Simulation summary

Compound	Case	Method	Remark	⁷¹Ga C_Q [MHz]
a-InGaO (In:Ga = 1:1)	Ga atom (bonded to 5 O at 1.84 to 2.14 Å), sample 4, generated by quenching, no defect introduced	r2SCAN with semicore states	such values missed their lab check; a learned potential made the glass	-13.5
a-InGaO (In:Ga = 1:5)	Ga atom (bonded to 4 O at 1.81 to 1.90 Å), sample 1, generated by quenching, no defect introduced	r2SCAN with semicore states	such values missed their lab check; a learned potential made the glass	23.3
amorphous In-Ga-Zn-O (In:Ga:Zn = 4:2:3)	Ga atom (bonded to 4 O at 1.83 to 1.88 Å), sample 2, generated by quenching, no defect introduced	HSE06 on r2SCAN geometries	such values missed their lab check; a learned potential made the glass	6.5
a-InGaO (In:Ga = 3:1)	Ga atom (bonded to 5 O; 3.20 Å from the defect) at interstitial H (charge +1; as a hydroxyl; nearest metals In at 2.4 Å, Ga at 2.6 Å, In at 2.7 Å, In at 2.9 Å and Ga at 3.2 Å)	HSE06 on r2SCAN geometries	such values missed their lab check; a learned potential made the glass	23.7